First-principles data

Q: What does r2SCAN meta-GGA give for Ca2Pt6B [Fm-3m]?
A: The phonon-limited resistivity at 300 K is 14.9 μΩ cm.

Task: estimate the r2SCAN meta-GGA result for Al8Ni6SiTb2Zn [No. 65].
Answer: phonon-limited resistivity at 300 K 13.4 μΩ cm

Q: What does r2SCAN meta-GGA give for B6CScTi3 [No. 160]?
A: The phonon-limited resistivity at 300 K is 10.8 μΩ cm.

Q: What does r2SCAN meta-GGA give for Be2CuGe3Hf3 [No. 189]?
A: The phonon-limited resistivity at 300 K is 20.2 μΩ cm.

Q: What does GGA-PBEsol give for B2CZr2 [No. 166]?
A: The phonon-limited resistivity at 300 K is 7.0 μΩ cm.

Task: estimate the r2SCAN meta-GGA result for BPd2PtTb [No. 99].
Answer: phonon-limited resistivity at 300 K 11.6 μΩ cm

Task: estimate the GGA-PBEsol result for C14 Laves phase DyRe2.
Answer: phonon-limited resistivity at 300 K 50.5 μΩ cm

Q: What does r2SCAN meta-GGA give for Al5Au3Sc2 [No. 36]?
A: The phonon-limited resistivity at 300 K is 26.6 μΩ cm.

Q: What does r2SCAN meta-GGA give for Hf8Tl3PbC4 [Pmm2]?
A: The phonon-limited resistivity at 300 K is 15.2 μΩ cm.

Task: estimate the r2SCAN meta-GGA result for AcB4 [No. 127].
Answer: phonon-limited resistivity at 300 K 21.3 μΩ cm

Q: What does r2SCAN meta-GGA give for NSc2Sn [No. 194]?
A: The phonon-limited resistivity at 300 K is 17.3 μΩ cm.

Task: estimate the GGA-PBEsol result for LiCuSb [F-43m].
Answer: phonon-limited resistivity at 300 K 7.7 μΩ cm

Q: What does r2SCAN meta-GGA give for Al10Ga3HfLuZn [No. 99]?
A: The phonon-limited resistivity at 300 K is 12.6 μΩ cm.

Q: What does r2SCAN meta-GGA give for Li2PtSb [No. 216]?
A: The phonon-limited resistivity at 300 K is 16.6 μΩ cm.

Q: What does r2SCAN meta-GGA give for GaNi3Te2 [No. 194]?
A: The phonon-limited resistivity at 300 K is 22.0 μΩ cm.

Task: estimate the r2SCAN meta-GGA result for TaNb6Al [R-3m].
Answer: phonon-limited resistivity at 300 K 39.8 μΩ cm

Task: estimate the r2SCAN meta-GGA result for B2CHf2 [No. 166].
Answer: phonon-limited resistivity at 300 K 7.4 μΩ cm

Task: estimate the r2SCAN meta-GGA result for Ni3CuBe4 [Im-3m].
Answer: phonon-limited resistivity at 300 K 8.5 μΩ cm

Q: What does r2SCAN meta-GGA give for MgRu2Ir3 [P4mm]?
A: The phonon-limited resistivity at 300 K is 15.8 μΩ cm.

Task: estimate the r2SCAN meta-GGA result for B2TiV [No. 51].
Answer: phonon-limited resistivity at 300 K 16.3 μΩ cm

Task: estimate the r2SCAN meta-GGA result for Cu2InS2Se [No. 9].
Answer: phonon-limited resistivity at 300 K 36.6 μΩ cm

Task: estimate the r2SCAN meta-GGA result for SrCa2Al2Ge2 [Immm].
Answer: phonon-limited resistivity at 300 K 45.2 μΩ cm

Task: estimate the GGA-PBEsol result for ScBeSi [P63/mmc].
Answer: phonon-limited resistivity at 300 K 16.5 μΩ cm

Q: What does r2SCAN meta-GGA give for Sc2BC2 [I4/mmm]?
A: The phonon-limited resistivity at 300 K is 20.2 μΩ cm.

Q: What does r2SCAN meta-GGA give for LaNiGa2 [C2/m]?
A: The phonon-limited resistivity at 300 K is 73.7 μΩ cm.

Task: estimate the r2SCAN meta-GGA result for CuDyPdSi2 [No. 119].
Answer: phonon-limited resistivity at 300 K 11.2 μΩ cm

Q: What does r2SCAN meta-GGA give for CuSiSr [No. 194]?
A: The phonon-limited resistivity at 300 K is 22.3 μΩ cm.

Q: What does r2SCAN meta-GGA give for Nb3Mo2Tc3 [Pmmm]?
A: The phonon-limited resistivity at 300 K is 6.0 μΩ cm.

Task: estimate the GGA-PBEsol result for C4N3Ti2V5 [No. 166].
Answer: phonon-limited resistivity at 300 K 69.0 μΩ cm

Q: What does r2SCAN meta-GGA give for B6TiV2 [No. 65]?
A: The phonon-limited resistivity at 300 K is 11.2 μΩ cm.

Q: What does r2SCAN meta-GGA give for KNaO6TaW [No. 100]?
A: The phonon-limited resistivity at 300 K is 19.5 μΩ cm.

Q: What does r2SCAN meta-GGA give for Li4Mg2GaAl [R3m]?
A: The phonon-limited resistivity at 300 K is 12.0 μΩ cm.